Calculated properties

| compound | space group | method | remark | formation enthalpy [eV per atom] |
|---|---|---|---|---|
| Cu4SnSiS6 | Cm, monoclinic | r²SCAN+SOC | doubtful: it includes the strain energy of another functional's geometry | -0.50 |
| Ni-Au-Ag-In compound Ni4AuAgIn6 | P2/m, monoclinic | r2SCAN | - | -0.15 |